Relaxed structures from a DFT study of Ti on Ir's site at the 1/2⟨110⟩ 60° dislocation in Ir (Fm-3m)

They can include metastable forms and reference structures, such as a clean host or a free molecule. Learned potentials proposed many of the starting structures, and made any amorphous part.

The defect in the dipole's cell (Ir629Ti), relaxed in PBEsol with the first 417 atoms held:
630
Lattice="41.2196 0 -0.6772 1.2199 26.5685 0.7014 0 0 8.1259" pbc="T T T"
Ir 34.02 0.874 -0.262
Ir 29.19 1.041 -0.292
Ir 24.336 1.26 -0.314
Ir 38.848 0.854 -0.192
Ir 35.643 3.057 -0.193
Ir 30.854 3.17 -0.224
Ir 26.027 3.374 -0.24
Ir 32.51 5.323 -0.163
Ir 27.737 5.492 -0.171
Ir 22.82 5.698 -0.175
Ir 40.429 3.069 -0.131
Ir 37.247 5.254 -0.142
Ir 24.94 7.872 -0.109
Ir 20.484 8.04 -0.073
Ir 26.536 10.019 -0.053
Ir 16.011 7.983 0.024
Ir 21.998 10.23 -0.01
Ir 23.564 12.403 0.025
Ir 17.475 10.246 0.074
Ir 19.005 12.484 0.07
Ir 15.953 14.682 0.139
Ir 20.551 14.695 0.09
Ir 22.118 16.889 0.12
Ir 12.946 10.178 0.213
Ir 14.444 12.432 0.158
Ir 11.351 14.57 0.23
Ir 23.715 19.074 0.159
Ir 25.382 21.24 0.206
Ir 11.497 7.925 0.259
Ir 9.859 12.287 0.304
Ir 27.056 23.379 0.269
Ir 28.732 25.497 0.338
Ir 23.893 25.694 0.313
Ir 8.376 9.992 0.387
Ir 5.27 12.09 0.448
Ir 6.76 14.384 0.36
Ir 2.274 7.549 0.544
Ir 6.922 7.704 0.468
Ir 3.773 9.811 0.503
Ir 2.463 0.949 0.604
Ir 3.997 3.19 0.607
Ir 0.762 5.301 0.563
Ir 5.506 5.436 0.586
Ir 7.292 1.122 0.678
Ir 8.803 3.365 0.669
Ir 10.305 5.602 0.677
Ir 12.145 1.304 0.775
Ir 17.028 1.386 0.948
Ir 13.699 3.519 0.879
Ir 21.9 1.357 1.022
Ir 18.641 3.585 1.041
Ir 36.431 0.846 1.119
Ir 31.609 0.943 1.074
Ir 26.766 1.15 1.052
Ir 33.252 3.097 1.143
Ir 28.447 3.265 1.122
Ir 23.597 3.489 1.104
Ir 15.245 5.711 1.092
Ir 38.034 3.048 1.187
Ir 34.88 5.274 1.2
Ir 39.614 5.263 1.228
Ir 30.131 5.398 1.186
Ir 25.317 5.599 1.183
Ir 20.22 5.746 1.175
Ir 27.206 7.746 1.238
Ir 18.258 8.008 1.315
Ir 22.705 7.995 1.259
Ir 24.265 10.141 1.319
Ir 2.131 25.277 1.271
Ir 19.733 10.259 1.379
Ir 21.284 12.469 1.398
Ir 22.851 14.649 1.43
Ir 5.482 23.209 1.39
Ir 6.988 25.452 1.382
Ir 13.752 7.978 1.495
Ir 15.216 10.219 1.49
Ir 16.726 12.467 1.462
Ir 13.652 14.636 1.533
Ir 18.251 14.704 1.465
Ir 24.428 16.827 1.468
Ir 15.171 16.891 1.512
Ir 19.802 16.921 1.481
Ir 12.038 19.034 1.535
Ir 16.707 19.131 1.51
Ir 21.382 19.122 1.511
Ir 8.789 21.141 1.481
Ir 13.537 21.285 1.504
Ir 18.272 21.353 1.531
Ir 10.291 23.387 1.456
Ir 15.081 23.522 1.514
Ir 11.82 25.629 1.454
Ir 12.154 12.372 1.579
Ir 9.054 14.484 1.645
Ir 10.546 16.768 1.584
Ir 7.398 18.868 1.626
Ir 23.007 21.306 1.554
Ir 24.653 23.467 1.613
Ir 19.867 23.557 1.579
Ir 16.652 25.742 1.564
Ir 21.483 25.749 1.647
Ir 9.222 7.81 1.74
Ir 10.664 10.097 1.656
Ir 7.565 12.187 1.735
Ir 5.95 16.577 1.71
Ir 26.309 25.604 1.682
Ir 6.079 9.893 1.807
Ir 0.049 0.886 1.904
Ir 1.602 3.119 1.934
Ir 3.131 5.362 1.928
Ir 4.603 7.618 1.871
Ir 4.875 1.031 1.997
Ir 6.399 3.274 1.99
Ir 7.892 5.521 1.958
Ir 9.719 1.218 2.072
Ir 11.224 3.461 2.081
Ir 14.583 1.353 2.225
Ir 19.468 1.397 2.347
Ir 16.165 3.555 2.34
Ir 12.782 5.647 2.277
Ir 34.02 0.874 2.447
Ir 29.19 1.041 2.416
Ir 24.336 1.26 2.395
Ir 21.138 3.581 2.435
Ir 38.848 0.854 2.517
Ir 35.643 3.057 2.515
Ir 30.854 3.17 2.485
Ir 26.027 3.374 2.469
Ir 32.51 5.323 2.546
Ir 27.737 5.492 2.538
Ir 17.706 5.741 2.507
Ir 22.82 5.698 2.534
Ir 40.429 3.069 2.577
Ir 37.247 5.254 2.567
Ir 24.94 7.872 2.6
Ir 20.484 8.04 2.636
Ir 16.011 7.983 2.732
Ir 26.536 10.019 2.656
Ir 21.998 10.23 2.698
Ir 23.564 12.403 2.733
Ir 4.559 25.355 2.693
Ir 17.475 10.246 2.783
Ir 19.005 12.484 2.778
Ir 15.953 14.682 2.848
Ir 20.551 14.695 2.799
Ir 17.486 16.921 2.847
Ir 22.118 16.889 2.828
Ir 6.395 21.055 2.807
Ir 11.166 21.22 2.848
Ir 7.888 23.301 2.78
Ir 12.688 23.464 2.837
Ir 9.407 25.544 2.772
Ir 12.946 10.178 2.922
Ir 14.444 12.432 2.867
Ir 11.351 14.57 2.938
Ir 12.857 16.839 2.896
Ir 9.711 18.96 2.923
Ir 14.371 19.093 2.871
Ir 19.045 19.142 2.863
Ir 23.715 19.074 2.867
Ir 25.382 21.24 2.915
Ir 15.905 21.333 2.87
Ir 20.639 21.343 2.898
Ir 17.475 23.554 2.904
Ir 14.233 25.7 2.857
Ir 11.497 7.925 2.968
Ir 9.859 12.287 3.013
Ir 8.244 16.68 2.993
Ir 27.056 23.379 2.977
Ir 22.258 23.529 2.953
Ir 28.732 25.497 3.046
Ir 23.893 25.694 3.022
Ir 19.07 25.762 2.969
Ir 8.376 9.992 3.096
Ir 6.76 14.384 3.069
Ir 6.922 7.704 3.177
Ir 3.773 9.811 3.212
Ir 5.27 12.09 3.156
Ir 2.463 0.949 3.312
Ir 3.997 3.19 3.316
Ir 0.762 5.301 3.272
Ir 5.506 5.436 3.295
Ir 2.274 7.549 3.253
Ir 7.292 1.122 3.386
Ir 8.803 3.365 3.377
Ir 10.305 5.602 3.386
Ir 12.145 1.304 3.484
Ir 13.699 3.519 3.587
Ir 17.028 1.386 3.657
Ir 21.9 1.357 3.731
Ir 18.641 3.585 3.749
Ir 36.431 0.846 3.828
Ir 31.609 0.943 3.783
Ir 26.766 1.15 3.761
Ir 28.447 3.265 3.831
Ir 23.597 3.489 3.813
Ir 15.245 5.711 3.801
Ir 38.034 3.048 3.895
Ir 33.252 3.097 3.852
Ir 34.88 5.274 3.908
Ir 39.614 5.263 3.937
Ir 30.131 5.398 3.894
Ir 25.317 5.599 3.892
Ir 20.22 5.746 3.883
Ir 27.206 7.746 3.947
Ir 18.258 8.008 4.023
Ir 22.705 7.995 3.968
Ir 24.265 10.141 4.028
Ir 2.131 25.277 3.98
Ir 19.733 10.259 4.088
Ir 21.284 12.469 4.106
Ir 22.851 14.649 4.139
Ir 5.482 23.209 4.098
Ir 6.988 25.452 4.091
Ir 13.752 7.978 4.203
Ir 15.216 10.219 4.199
Ir 16.726 12.467 4.17
Ir 13.652 14.636 4.241
Ir 18.251 14.704 4.174
Ir 24.428 16.827 4.177
Ir 15.171 16.891 4.221
Ir 19.802 16.921 4.19
Ir 12.038 19.034 4.244
Ir 16.707 19.132 4.218
Ir 21.382 19.122 4.219
Ir 8.789 21.141 4.19
Ir 13.537 21.285 4.213
Ir 18.272 21.353 4.239
Ir 10.291 23.387 4.164
Ir 15.081 23.522 4.222
Ir 11.82 25.629 4.163
Ir 12.154 12.372 4.288
Ir 10.546 16.768 4.292
Ir 7.398 18.868 4.335
Ir 23.007 21.306 4.263
Ir 24.653 23.467 4.322
Ir 19.867 23.557 4.287
Ir 16.652 25.742 4.273
Ir 9.222 7.81 4.449
Ir 10.664 10.097 4.365
Ir 7.565 12.187 4.444
Ir 9.054 14.484 4.353
Ir 5.95 16.577 4.419
Ir 26.309 25.604 4.39
Ir 21.483 25.749 4.355
Ir 6.079 9.893 4.516
Ir 0.049 0.886 4.613
Ir 1.602 3.119 4.642
Ir 3.131 5.362 4.637
Ir 4.603 7.618 4.579
Ir 4.875 1.031 4.705
Ir 6.399 3.274 4.699
Ir 7.892 5.521 4.667
Ir 9.719 1.218 4.78
Ir 11.224 3.461 4.79
Ir 14.583 1.353 4.933
Ir 16.165 3.555 5.048
Ir 12.782 5.647 4.985
Ir 29.19 1.041 5.125
Ir 24.336 1.26 5.103
Ir 19.468 1.397 5.056
Ir 21.138 3.581 5.144
Ir 34.02 0.874 5.156
Ir 38.848 0.854 5.226
Ir 35.643 3.057 5.224
Ir 30.854 3.17 5.194
Ir 26.027 3.374 5.178
Ir 27.737 5.492 5.246
Ir 17.706 5.741 5.216
Ir 22.82 5.698 5.243
Ir 40.429 3.069 5.286
Ir 32.51 5.323 5.254
Ir 37.247 5.254 5.275
Ir 24.94 7.872 5.308
Ir 20.484 8.04 5.344
Ir 16.011 7.983 5.441
Ir 26.536 10.019 5.365
Ir 21.998 10.23 5.407
Ir 23.564 12.403 5.442
Ir 4.559 25.355 5.402
Ir 17.475 10.246 5.492
Ir 19.005 12.484 5.487
Ir 20.551 14.695 5.508
Ir 22.118 16.889 5.537
Ir 6.395 21.055 5.516
Ir 7.888 23.301 5.489
Ir 12.688 23.464 5.546
Ir 9.407 25.544 5.481
Ir 12.946 10.178 5.63
Ir 14.444 12.432 5.576
Ir 11.351 14.57 5.647
Ir 15.953 14.682 5.556
Ir 12.857 16.839 5.605
Ir 17.486 16.921 5.556
Ir 9.711 18.96 5.631
Ir 14.371 19.093 5.58
Ir 19.045 19.142 5.572
Ir 23.715 19.074 5.576
Ir 11.166 21.22 5.557
Ir 25.382 21.24 5.623
Ir 15.905 21.333 5.579
Ir 20.639 21.343 5.607
Ir 17.475 23.554 5.613
Ir 14.233 25.7 5.565
Ir 11.497 7.925 5.676
Ir 9.859 12.287 5.722
Ir 8.244 16.68 5.702
Ir 27.056 23.379 5.686
Ir 22.258 23.529 5.662
Ir 23.893 25.694 5.73
Ir 19.07 25.762 5.678
Ir 8.376 9.992 5.804
Ir 6.76 14.384 5.778
Ir 28.732 25.497 5.755
Ir 6.922 7.704 5.885
Ir 3.773 9.811 5.921
Ir 5.27 12.09 5.865
Ir 2.463 0.949 6.021
Ir 3.997 3.19 6.024
Ir 0.762 5.301 5.981
Ir 5.506 5.436 6.003
Ir 2.274 7.549 5.961
Ir 7.292 1.122 6.095
Ir 8.803 3.365 6.086
Ir 10.305 5.602 6.094
Ir 12.145 1.304 6.192
Ir 13.699 3.519 6.296
Ir 17.028 1.386 6.366
Ir 21.9 1.357 6.439
Ir 36.431 0.846 6.537
Ir 31.609 0.943 6.492
Ir 26.766 1.15 6.47
Ir 28.447 3.265 6.539
Ir 23.597 3.489 6.521
Ir 18.641 3.585 6.458
Ir 15.245 5.711 6.509
Ir 38.034 3.048 6.604
Ir 33.252 3.097 6.561
Ir 34.88 5.274 6.617
Ir 39.614 5.263 6.645
Ir 30.131 5.398 6.603
Ir 25.317 5.599 6.6
Ir 20.22 5.746 6.592
Ir 27.206 7.746 6.655
Ir 18.258 8.008 6.732
Ir 22.705 7.995 6.677
Ir 24.265 10.141 6.737
Ir 2.131 25.277 6.689
Ir 19.733 10.259 6.796
Ir 21.284 12.469 6.815
Ir 22.851 14.649 6.848
Ir 5.482 23.209 6.807
Ir 6.988 25.452 6.799
Ir 13.752 7.978 6.912
Ir 15.216 10.219 6.908
Ir 16.726 12.467 6.879
Ir 18.251 14.704 6.882
Ir 24.428 16.827 6.886
Ir 15.171 16.891 6.929
Ir 19.802 16.921 6.899
Ir 16.707 19.132 6.927
Ir 21.382 19.122 6.928
Ir 8.789 21.141 6.899
Ir 13.537 21.285 6.922
Ir 18.272 21.353 6.948
Ir 10.291 23.387 6.873
Ir 15.081 23.522 6.931
Ir 11.82 25.629 6.871
Ir 12.154 12.372 6.997
Ir 13.652 14.636 6.95
Ir 10.546 16.768 7.001
Ir 7.398 18.868 7.043
Ir 12.038 19.034 6.952
Ir 23.007 21.306 6.971
Ir 24.653 23.467 7.03
Ir 19.867 23.557 6.996
Ir 16.652 25.742 6.982
Ir 10.664 10.097 7.074
Ir 9.054 14.484 7.062
Ir 5.95 16.577 7.128
Ir 26.309 25.604 7.099
Ir 21.483 25.749 7.064
Ir 9.222 7.81 7.158
Ir 6.079 9.893 7.224
Ir 7.565 12.187 7.153
Ir 0.049 0.886 7.322
Ir 3.131 5.362 7.346
Ir 4.603 7.618 7.288
Ir 4.875 1.031 7.414
Ir 1.602 3.119 7.351
Ir 6.399 3.274 7.407
Ir 7.892 5.521 7.376
Ir 9.719 1.218 7.489
Ir 11.224 3.461 7.498
Ir 14.583 1.353 7.642
Ir 12.782 5.647 7.694
Ir 19.468 1.397 7.765
Ir 16.165 3.555 7.757
Ir 21.138 3.581 7.852
Ir 17.706 5.741 7.925
Ir 4.559 25.355 8.11
Ir 6.395 21.055 8.225
Ir 7.888 23.301 8.198
Ir 9.407 25.544 8.19
Ir 12.857 16.839 8.313
Ir 17.486 16.921 8.265
Ir 9.711 18.96 8.34
Ir 14.371 19.093 8.289
Ir 19.045 19.142 8.28
Ir 11.166 21.22 8.266
Ir 15.905 21.333 8.287
Ir 20.639 21.343 8.316
Ir 12.688 23.464 8.254
Ir 17.475 23.554 8.321
Ir 14.233 25.7 8.274
Ir 8.244 16.68 8.411
Ir 22.258 23.529 8.371
Ir 19.07 25.762 8.387
Ir 34.148 7.5 -0.119
Ir 38.821 7.468 -0.115
Ir 29.503 7.642 -0.119
Ir 35.734 9.7 -0.085
Ir 40.366 9.704 -0.111
Ir 31.116 9.812 -0.073
Ir 37.29 11.909 -0.064
Ir 38.817 14.141 -0.053
Ir 40.338 16.381 -0.075
Ir 41.803 18.628 -0.054
Ir 32.686 11.97 -0.034
Ir 28.117 12.181 -0.007
Ir 34.269 14.167 0.002
Ir 29.709 14.348 0.036
Ti 35.821 16.382 0.033
Ir 25.145 14.571 0.064
Ir 31.284 16.504 0.081
Ir 26.726 16.739 0.107
Ir 32.856 18.641 0.14
Ir 37.319 18.578 0.091
Ir 28.338 18.902 0.157
Ir 35.237 20.87 0.217
Ir 30.181 21.046 0.21
Ir 40.237 20.883 0.266
Ir 36.835 23.018 0.34
Ir 31.901 23.155 0.285
Ir 3.663 16.478 0.446
Ir 38.465 25.215 0.426
Ir 33.596 25.28 0.365
Ir 2.169 14.212 0.517
Ir 41.78 23.073 0.461
Ir 0.669 11.954 0.553
Ir 36.483 7.47 1.238
Ir 41.158 7.497 1.234
Ir 31.818 7.557 1.234
Ir 33.421 9.735 1.277
Ir 38.051 9.682 1.257
Ir 28.818 9.904 1.289
Ir 34.993 11.931 1.307
Ir 39.586 11.919 1.265
Ir 30.399 12.072 1.334
Ir 36.539 14.146 1.322
Ir 41.098 14.165 1.257
Ir 38.069 16.357 1.327
Ir 3.973 20.985 1.345
Ir 25.841 12.299 1.363
Ir 31.984 14.237 1.374
Ir 27.43 14.464 1.405
Ir 33.565 16.399 1.399
Ir 29.009 16.629 1.45
Ir 39.55 18.619 1.401
Ir 35.071 18.57 1.466
Ir 30.614 18.78 1.506
Ir 26.035 19 1.513
Ir 32.651 20.932 1.566
Ir 37.775 20.857 1.585
Ir 27.772 21.152 1.564
Ir 29.473 23.273 1.63
Ir 34.345 23.049 1.658
Ir 39.319 23.041 1.737
Ir 36.028 25.22 1.743
Ir 31.162 25.384 1.703
Ir 4.465 14.287 1.794
Ir 40.91 25.242 1.844
Ir 1.461 9.747 1.895
Ir 2.971 12.011 1.86
Ir 1.386 16.412 1.885
Ir 2.838 18.655 1.853
Ir 1.478 20.937 2.418
Ir 34.148 7.499 2.59
Ir 38.821 7.47 2.595
Ir 29.502 7.64 2.589
Ir 35.732 9.693 2.623
Ir 40.366 9.703 2.597
Ir 31.114 9.809 2.636
Ir 37.294 11.891 2.649
Ir 40.348 16.38 2.639
Ir 32.694 11.985 2.674
Ir 28.117 12.18 2.702
Ir 38.816 14.138 2.66
Ir 34.268 14.165 2.709
Ir 29.707 14.345 2.743
Ir 35.821 16.353 2.709
Ir 41.806 18.632 2.655
Ir 3.046 23.114 2.667
Ir 25.145 14.57 2.772
Ir 31.272 16.509 2.798
Ir 26.727 16.739 2.818
Ir 37.296 18.578 2.79
Ir 32.853 18.642 2.853
Ir 28.336 18.902 2.866
Ir 35.252 20.889 2.936
Ir 30.181 21.047 2.919
Ir 40.235 20.88 2.977
Ir 36.846 23.03 3.05
Ir 31.901 23.154 2.995
Ir 5.106 18.754 3.079
Ir 38.467 25.217 3.134
Ir 33.596 25.279 3.074
Ir 2.171 14.21 3.225
Ir 3.661 16.477 3.157
Ir 41.777 23.073 3.17
Ir 0.67 11.953 3.26
Ir 36.483 7.468 3.946
Ir 41.159 7.497 3.943
Ir 31.819 7.558 3.943
Ir 33.421 9.737 3.984
Ir 38.049 9.688 3.967
Ir 28.818 9.904 3.998
Ir 34.994 11.931 4.017
Ir 39.592 11.916 3.974
Ir 30.401 12.073 4.042
Ir 36.542 14.134 4.047
Ir 41.101 14.156 3.963
Ir 25.84 12.299 4.071
Ir 31.987 14.242 4.084
Ir 27.429 14.465 4.114
Ir 33.558 16.405 4.119
Ir 38.072 16.359 4.052
Ir 39.541 18.613 4.106
Ir 3.973 20.984 4.054
Ir 29.016 16.628 4.16
Ir 35.077 18.575 4.179
Ir 30.611 18.786 4.215
Ir 26.035 19.001 4.222
Ir 32.66 20.938 4.274
Ir 37.767 20.857 4.291
Ir 27.771 21.152 4.273
Ir 29.472 23.273 4.34
Ir 34.353 23.05 4.366
Ir 39.316 23.043 4.446
Ir 31.16 25.384 4.412
Ir 4.465 14.286 4.503
Ir 36.028 25.221 4.453
Ir 1.461 9.748 4.604
Ir 2.971 12.011 4.569
Ir 1.379 16.411 4.596
Ir 2.84 18.653 4.56
Ir 40.908 25.242 4.552
Ir 1.477 20.937 5.125
Ir 34.148 7.499 5.299
Ir 38.821 7.471 5.3
Ir 29.502 7.64 5.297
Ir 35.733 9.692 5.332
Ir 40.367 9.703 5.307
Ir 31.114 9.809 5.344
Ir 37.296 11.889 5.344
Ir 40.35 16.379 5.333
Ir 32.694 11.986 5.387
Ir 28.116 12.18 5.41
Ir 38.818 14.139 5.363
Ir 34.266 14.167 5.424
Ir 41.803 18.634 5.364
Ir 3.047 23.114 5.375
Ir 29.706 14.345 5.454
Ir 25.145 14.57 5.481
Ir 35.816 16.362 5.476
Ir 31.274 16.507 5.493
Ir 26.728 16.739 5.523
Ir 32.857 18.638 5.549
Ir 37.293 18.585 5.519
Ir 28.336 18.902 5.575
Ir 35.242 20.888 5.633
Ir 30.183 21.047 5.627
Ir 40.236 20.884 5.684
Ir 31.901 23.154 5.702
Ir 5.105 18.754 5.788
Ir 36.84 23.03 5.756
Ir 38.464 25.215 5.844
Ir 33.596 25.279 5.781
Ir 2.17 14.21 5.934
Ir 3.662 16.476 5.861
Ir 41.779 23.073 5.879
Ir 0.67 11.952 5.972
Ir 36.483 7.469 6.656
Ir 41.158 7.497 6.652
Ir 31.818 7.557 6.651
Ir 33.422 9.736 6.691
Ir 38.051 9.682 6.678
Ir 28.818 9.904 6.706
Ir 34.994 11.932 6.727
Ir 39.587 11.918 6.683
Ir 41.098 14.164 6.672
Ir 30.398 12.072 6.75
Ir 25.84 12.299 6.78
Ir 36.541 14.136 6.756
Ir 31.984 14.238 6.794
Ir 27.429 14.464 6.823
Ir 33.564 16.401 6.846
Ir 38.064 16.364 6.771
Ir 39.548 18.62 6.812
Ir 3.973 20.985 6.762
Ir 29.009 16.63 6.87
Ir 35.073 18.567 6.911
Ir 30.615 18.78 6.921
Ir 26.035 19 6.931
Ir 32.653 20.932 6.981
Ir 37.767 20.864 6.994
Ir 27.772 21.152 6.981
Ir 29.474 23.273 7.048
Ir 34.346 23.05 7.077
Ir 31.162 25.384 7.12
Ir 4.464 14.288 7.212
Ir 39.318 23.042 7.155
Ir 36.027 25.22 7.162
Ir 1.46 9.748 7.313
Ir 2.971 12.012 7.277
Ir 1.386 16.412 7.305
Ir 2.838 18.654 7.268
Ir 40.909 25.241 7.261
Ir 1.478 20.936 7.835
Ir 3.047 23.114 8.083
Ir 5.105 18.754 8.497
